We ran r2SCAN on r2SCAN+rVV10 geometries on a Cl atom (in Cl3MoO; bonded to Mo, and to Ru of the surface) of the adsorbed product of the step MoOCl4 → MoOCl3* + Cl* on bare Ru(0001) (coverage 0.99 per nm²) (remark: the product may have lower forms) and found that its Bader charge of Cl (ground state) is -0.50 e, its Bader charge of Cl (with the core hole, counting its charge) is -0.02 e and its adsorbate's gain of Bader electrons with the core hole (which overstates the charge transfer) is 0.72.
We ran transition-state theory on r2SCAN+rVV10 on the reaction [C5H7O2]* + Ru(tmm)(CO)3 → [C5H7O2]Ru(tmm)(CO)2* + CO (Ru(tmm)(CO)3 = tricarbonyl(trimethylenemethane)ruthenium) at a full inhibitor layer of acetylacetone (enol) (bound by Hacac → C5H7O2* + H*; 2.6 per nm²) on bare C54-TiSi₂(001) slab (1.57 nm² periodic slab, gas held at 10 Pa) (remark: not checked against measurements; a higher saddle may lie on the way; from a constrained structure, not a true saddle; the slab has a lower form; with estimated vibrations) and found that its log10 of the net rate per site in s⁻¹, ignoring competing reactions (150 °C) is -28.2, its log10 of the net rate per site in s⁻¹, ignoring competing reactions (250 °C) is -23.2 and its log10 of the net rate per site in s⁻¹, ignoring competing reactions (350 °C) is -19.8.
When an O atom (neighbours Ga at 1.86 Å (which has 4 O), Zn at 2.01 Å (3 O), Zn at 2.04 Å (4 O), In at 2.56 Å (6 O); 2.45 Å from the defect) at an O vacancy (charge +2; the missing O was bonded to 2 Ga and 2 Zn; nearest metals Zn at 2.1 Å, Ga at 2.3 Å, Ga at 2.4 Å, Zn at 2.4 Å and Ga at 2.9 Å) in low-density a-InGaZnO₄ model with ρ = 5.53 g·cm⁻³ is calculated with r2SCAN ΔSCF (remark: not checked against measurements; a learned potential made the glass; without the cell's charged background, about 0.2 eV higher per unit of positive charge), the core-level O 1s binding-energy shift (relative to its element's mean in the defect-free film) is 0.03 eV.
When a C atom (bonded to H and 2 C, and to Al of the surface; one of 2 alike) of intact adsorbed MgCp2 on clean α-Al₂O₃(0001) (at a coverage of 0.73/nm²) is calculated with r2SCAN ΔSCF on r2SCAN+rVV10 geometries (remark: not checked against measurements; partly dissociated, with a bond stretched by over 18%), the core-level C 1s binding-energy shift (relative to C bonded to H, 2 C and Mg in gaseous MgCp2) is -0.96 eV, the initial-state part of the C 1s shift (relative to C bonded to H, 2 C and Mg in gaseous MgCp2) is -0.09 eV and the final-state (screening) part of the C 1s shift (relative to C bonded to H, 2 C and Mg in gaseous MgCp2) is -0.87 eV.
We ran RPBE on HfO2 (P21/c) (baddeleyite structure, axes a < b < c, β = 100°, in compression along [001], other stresses relaxed) and found that its true compressive stress (at 0.8% compressive strain) is 1.82 GPa, its true compressive stress (at 2% compressive strain) is 4.25 GPa, its true compressive stress (at 4% compressive strain) is 8.01 GPa, its true compressive stress (at 6% compressive strain) is 11.6 GPa, its true compressive stress (at 8% compressive strain) is 15.2 GPa and its true compressive stress (at 10% compressive strain) is 18.5 GPa.
When the gas-phase dissociative electron attachment e⁻ + CF3CF2CHF2 → n-C3F7 + H⁻ (parent molecule: 1,1,1,2,2,3,3-heptafluoropropane) is calculated with B2GP-PLYP-D3(BJ)//ωB97X-D3(BJ) (remark: not checked against measurements), the thermochemical threshold energy at 0 K is 3.74 eV.
We ran DD-r2SCAN on Cr on Si's site in zinc-blende SiGe (F-43m) (an ordered alloy, net spin 2 μB at charge 0 and 3 μB at charge -1) (remark: may be a broken-symmetry spin state) and found that its mass-weighted displacement ΔQ between the charge states (0/-1) is 2.63 amu^½ Å and its largest displacement of an atom between the charge states (0/-1) is 0.15 Å.
When an Al interstitial defect (Alᵢ) in Si (elemental silicon) (charge +2, spin 1/2, about Td symmetry, nucleus: Si with 4 Si at 2.35 to 2.36 Å, 8.18 Å from the atom with the most spin, mean of 12 alike) is calculated with r2SCAN on HSE06 geometries (remark: the isotropic part lacks core polarization), the isotropic ²⁹Si hyperfine coupling a is -2.37 MHz and the axial ²⁹Si hyperfine coupling b (A∥ = a + 2b) is -0.16 MHz.
We ran a collision-limit estimate on r2SCAN-D4//PBE0-D3(BJ) on the gas-phase reaction HfBr2 → HfBr + Br (remark: not checked against measurements; spin-orbit coupling is treated only roughly; the program warned about an electronic state) and found that its log10 of an upper bound on the high-pressure rate constant in s⁻¹ (200 °C) is -35.3, its log10 of an upper bound on the high-pressure rate constant in s⁻¹ (300 °C) is -26.3 and its log10 of an upper bound on the high-pressure rate constant in s⁻¹ (400 °C) is -20.0.
We ran transition-state theory on r2SCAN+rVV10 on the reaction [C5H9N2]* + RuO4 → [C5H9N2]O2RuO2* at a full inhibitor layer of 1,3-dimethylimidazol-2-ylidene (bound by IMe + H* → C5H9N2*; 0.7 per nm²) on methylated amorphous SiO₂ with 2.8 Si-CH₃/nm² and 1.4 OH/nm² (model of SiOCH) (1.45 nm² periodic slab, gas held at 10 Pa) (remark: not checked against measurements; a product has no bond to the surface, and might desorb; an unconfirmed saddle; one patch of a glass that a learned potential made; the product can fall back, so it assumes a further step that takes 1 s; the slab may have a lower form; with estimated vibrations) and found that its log10 of the net rate per site in s⁻¹, ignoring competing reactions (150 °C) is -3.0, its log10 of the net rate per site in s⁻¹, ignoring competing reactions (250 °C) is -3.0 and its log10 of the net rate per site in s⁻¹, ignoring competing reactions (350 °C) is -4.5.
We ran RPBE + transition-state theory with r2SCAN vibrations on a Ti monovacancy (VTi) in TiAl₂ (Cmmm) (a < b setting) (remark: the same calculation in r2SCAN missed its lab check on diffusion in compounds; a lower path may exist; uses lower magnetic states in which it wasn't relaxed) and found that its log10 of the defect's own diffusion coefficient in cm²/s at 300 °C (along c) is -26.2.
We ran transition-state theory on ωB97M-V//PBE0-D3(BJ) on the gas-phase reaction MoCpEt(CO)3 + NH3 → MoEt(NH2)(CO)3 + CpH (remark: not checked against measurements; the saddle lies below the separated products; the barrier from the reactants' complex may be much higher) and found that its log10 of the rate per molecule in s⁻¹ under 100 Pa of the co-reactant (200 °C) is -19.2, its log10 of the rate per molecule in s⁻¹ under 100 Pa of the co-reactant (300 °C) is -15.4 and its log10 of the rate per molecule in s⁻¹ under 100 Pa of the co-reactant (400 °C) is -12.8.
We ran optB88-vdW//rev-vdW-DF2 on Mo(NH)(OH)Cl* → Mo(OH)Cl* + NH* on the Mo/N-terminated β-Mo₂N(001) surface (remark: the same calculation in rev-vdW-DF2 missed its lab check; a much lower path may exist) and found that its activation barrier from the adsorbed reactant is 1.18 eV.
We ran HSE06 on r2SCAN geometries on an In atom (bonded to 5 O; 3.76 Å from the defect) at an O vacancy holding one H (charge +1; as H on metal; the missing O was bonded to 3 In; nearest metals In at 2.0 Å, In at 2.5 Å, Zn at 2.8 Å, In at 2.9 Å and In at 3.3 Å) in a-InGaZnO (In:Ga:Zn = 4:2:3) (remark: such values missed their lab check, which had only other elements; a learned potential made the glass) and found that its quadrupole coupling C_Q of ¹¹⁵In is -260 MHz.
When the gas-phase H-loss channel [SeH(SiH₃)]⁺ → [Se(SiH₃)]⁺ + H is calculated with ωB97M-V//ωB97X-D3(BJ) (remark: not checked against measurements), the dissociation energy at 0 K is 3.19 eV.
We ran r2SCAN on HSE06 geometries on C on O's site next to C on O's site in beta-Ga2O3 (C2/m) (charge -1, spin 1/2, on the O site with 3 Ga at a mean 1.87 Å and the O site with 3 Ga at a mean 1.87 Å, about C2h symmetry, nucleus: O with 3 Ga at 1.83 to 1.95 Å, 3.13 Å from the atom with the most spin, mean of 4 alike) and found that its quadrupole coupling eQVzz/h of ¹⁷O is 6.55 MHz and its net spin on the atom (in its Voronoi cell) is 0.020 electrons.